First-principles data

| formula | space group | case | functional | remark | result |
|---|---|---|---|---|---|
| Ag4IBr3 | Pm-3m | - | WC | doubtful: it includes the strain energy of another functional's geometry | energy of mixing ΔE_mix (reference states: AgBr and AgI, both in space group Fm-3m) 4.265 meV per atom |
| HfSSe | P3m1 | ultrathin sheet, 2 layers | HSE06@PBE | - | computed VBM–CBM gap 1.4 eV |
| Cd2SSe | P3m1 | V(Se)⁰ defect (site 1 of 2), 32-atom cell | GGA-PBEsol | - | mean radial shift ⟨Δr⟩ of the defect's first neighbours (negative if inward) -0.308 Å; greatest distance moved by any host atom 0.774 Å |
| γ-germanium nitride | Fd-3m | V(Ge)⁰ defect (4-fold site), 28-atom cell | PBE0@PBE | doubtful | computed maximum bandgap in the neighbourhood of the Fermi energy 1.782 eV |
| SnSSe | P21/m | ultrathin sheet, 1 layer | PET-OMAD-S+D3(BJ) (machine-learned potential) | - | formation enthalpy -0.3 eV per atom |
| In2CTe | R3m | V(In)⁰ defect (3-fold site), under -1% of biaxial strain in the (0001) plane (on the ordered crystal's own axes), 28-atom cell | GGA-PBE | doubtful | net μ_spin per cell 2.926 μB; maximum spin magnetic moment on a single atom 0.248 μB |
| Fe4Ni | I4/m | (110) surface, 13.3 Å film | GGA-PBEsol | - | E_surf 3.0 J m⁻² |
| W4SSe7 | P3m1 | W-site vanadium (site 1 of 4), 1 in 12 | PBE+D3(BJ) | - | unit-cell edge length a 3.268 Å; length of lattice vector c 25.21 Å; ⟨dNN⟩ (dopant site, 6-fold coordination) 2.476 Å; relative change in volume per atom -0.593 % |